[CCSD(T)//PBE0-D3(BJ)] gas-phase reaction YCp2(NiPr2) → YCp2 + NiPr2 (remark: not checked against measurements; the program warned about an electronic state): bond-breaking enthalpy at 298 K = 362.8 kJ mol⁻¹
[ωB97M(2)//PBE0-D3(BJ)] the gas-phase reaction LaCl3(SMe2) → LaCl3 + Me2S (remark: not checked against measurements): bond-breaking enthalpy at 298 K = 104.0 kJ mol⁻¹
[ωB97M-V//PBE0-D3(BJ)] gas-phase reaction NbBr4 → NbBr3 + Br (remark: not checked against measurements): bond-breaking enthalpy at 298 K = 321.0 kJ mol⁻¹, ΔG_rxn at 298 K and 1 bar = 277 kJ mol⁻¹, ΔG_rxn at 500 K and 1 bar = 246 kJ mol⁻¹, ΔG_rxn at 700 K and 1 bar = 215 kJ mol⁻¹
[PBE0-D3(BJ)] gas-phase reaction PCl2(OH) → PCl2 + OH (remark: not checked against measurements): bond-breaking enthalpy at 298 K = 391.3 kJ mol⁻¹, ΔS_rxn at 298 K and 1 bar = 156 J/(mol K)
[ωB97M(2)//PBE0-D3(BJ)] gas-phase reaction TaCl5(NCMe) → TaCl5 + MeCN, NCMe: acetonitrile (remark: not checked against measurements): bond-breaking enthalpy at 298 K = 82.1 kJ mol⁻¹
[ωB97M(2)//PBE0-D3(BJ)] gas-phase reaction GaH → Ga + H (remark: not checked against measurements): bond-breaking enthalpy at 298 K = 273.6 kJ mol⁻¹
[CCSD(T)//PBE0-D3(BJ)] gas-phase reaction SiH2 → SiH + H: bond-breaking enthalpy at 298 K = 318.8 kJ mol⁻¹
[CCSD(T)//PBE0-D3(BJ)] gas-phase reaction CoCl2(NMe3) → CoCl2 + NMe3: bond-breaking enthalpy at 298 K = 138.4 kJ mol⁻¹
[ωB97M-V//PBE0-D3(BJ)] gas-phase reaction InCl(NH2)2 → InCl(NH2) + NH2 (remark: not checked against measurements): bond-breaking enthalpy at 298 K = 298.0 kJ mol⁻¹, ΔG_rxn at 298 K and 1 bar = 249 kJ mol⁻¹, ΔG_rxn at 500 K and 1 bar = 215 kJ mol⁻¹, ΔG_rxn at 700 K and 1 bar = 183 kJ mol⁻¹
[ωB97M(2)//PBE0-D3(BJ)] gas-phase reaction GeCl3(OMe) → GeCl3 + OMe (remark: not checked against measurements): bond-breaking enthalpy at 298 K = 366.2 kJ mol⁻¹
[ωB97M(2)//PBE0-D3(BJ)] the gas-phase reaction ScCp2I → ScCp2 + I (remark: not checked against measurements): bond-breaking enthalpy at 298 K = 364.0 kJ mol⁻¹
[CCSD(T)//PBE0-D3(BJ)] the gas-phase reaction SbH2(SH) → SbH2 + SH (remark: not checked against measurements): bond-breaking enthalpy at 298 K = 243.4 kJ mol⁻¹
[ωB97M-V//PBE0-D3(BJ)] gas-phase reaction Hf(SiMe3)Cl3 → HfCl3 + SiMe3 (remark: not checked against measurements): bond-breaking enthalpy at 298 K = 259.1 kJ mol⁻¹, ΔG_rxn at 298 K and 1 bar = 207 kJ mol⁻¹, ΔG_rxn at 500 K and 1 bar = 169 kJ mol⁻¹, ΔG_rxn at 700 K and 1 bar = 132 kJ mol⁻¹
[r²SCAN-D4//PBE0-D3(BJ)] gas-phase reaction B(CF3)3 → B(CF3)2 + CF3 (remark: not checked against measurements): bond-breaking enthalpy at 298 K = 389.1 kJ mol⁻¹
[CCSD(T)//PBE0-D3(BJ)] gas-phase reaction SiF4(py) → SiF4 + pyridine, py: pyridine (remark: not checked against measurements): bond-breaking enthalpy at 298 K = 32.9 kJ mol⁻¹
[CCSD(T)//PBE0-D3(BJ)] the gas-phase reaction ZrCl3(OtBu) → ZrCl2(OtBu) + Cl (remark: not checked against measurements): bond-breaking enthalpy at 298 K = 482.0 kJ mol⁻¹
[ωB97M(2)//PBE0-D3(BJ)] the gas-phase reaction WMe6 → WMe5 + Me: bond-breaking enthalpy at 298 K = 165.0 kJ mol⁻¹
[ωB97M(2)//PBE0-D3(BJ)] the gas-phase reaction ReCp(CO)2(SMe2) → ReCp(CO)2 + Me2S (remark: not checked against measurements): bond-breaking enthalpy at 298 K = 217.7 kJ mol⁻¹
[ωB97M(2)//PBE0-D3(BJ)] gas-phase reaction V(NMe2)4 → V(NMe2)3 + NMe2 (remark: not checked against measurements): bond-breaking enthalpy at 298 K = 318.4 kJ mol⁻¹
[ωB97M(2)//PBE0-D3(BJ)] the gas-phase reaction Se(SiMe3)2 → Se(SiMe3) + SiMe3: bond-breaking enthalpy at 298 K = 352.9 kJ mol⁻¹
[ωB97M(2)//PBE0-D3(BJ)] gas-phase reaction SeMe(SiMe3) → SeMe + SiMe3: bond-breaking enthalpy at 298 K = 336.7 kJ mol⁻¹
[ωB97M-V//PBE0-D3(BJ)] gas-phase reaction Si5H12 → Si(SiH3)3 + SiH3: bond-breaking enthalpy at 298 K = 309.2 kJ mol⁻¹, ΔG_rxn at 298 K and 1 bar = 257 kJ mol⁻¹, ΔG_rxn at 500 K and 1 bar = 220 kJ mol⁻¹, ΔG_rxn at 700 K and 1 bar = 184 kJ mol⁻¹
[ωB97M-V//PBE0-D3(BJ)] gas-phase reaction Si(NMe2)(OH)3 → Si(NMe2)(OH)2 + OH (remark: not checked against measurements): bond-breaking enthalpy at 298 K = 567.8 kJ mol⁻¹, ΔG_rxn at 298 K and 1 bar = 521 kJ mol⁻¹, ΔG_rxn at 500 K and 1 bar = 489 kJ mol⁻¹, ΔG_rxn at 700 K and 1 bar = 457 kJ mol⁻¹
[r²SCAN-D4//PBE0-D3(BJ)] gas-phase reaction ZrCl3(NHEt) → ZrCl3 + NHEt (remark: not checked against measurements): bond-breaking enthalpy at 298 K = 380.4 kJ mol⁻¹